r2SCAN+rVV10 predicts that a random alloy of Nb0.25W0.75S2 (R3m) has an alloy mixing energy E_mix of 2.2 meV/atom, a regular solution parameter Ω of 0.036 eV per shared site, a net spin magnetic moment per atom of 0.00 Bohr magnetons per atom, a mass density of 6.82 g/cm^3 and a relative volume of mixing ΔV_mix/V_Vegard of -1.2 %.
r2SCAN+U gives the random-alloy phase of Mg0.5Co0.5F2 (P42/mnm, tetragonal) an alloy mixing energy E_mix of 3.1 meV/atom, a regular solution parameter Ω of 0.037 eV per shared site, a net spin magnetic moment per atom of 0.00 Bohr magnetons per atom, a mass density of 3.90 g/cm^3 and a relative volume of mixing ΔV_mix/V_Vegard of 0.2 %.
r2SCAN+rVV10 predicts that a random alloy of Sc2Te1.125Se1.875 (Fddd) has an alloy mixing energy E_mix of 21.1 meV/atom, a regular solution parameter Ω of 0.150 eV per shared site, a mass density of 4.87 g/cm^3 and a relative volume of mixing ΔV_mix/V_Vegard of 0.3 %.
DFT-r2SCAN gives the random-alloy phase of B0.25Al0.75N (P63mc, hexagonal) an alloy mixing energy E_mix of 186.0 meV/atom, a regular solution parameter Ω of 1.984 eV per shared site, a mass density of 3.32 g/cm^3 and a relative volume of mixing ΔV_mix/V_Vegard of 1.5 %.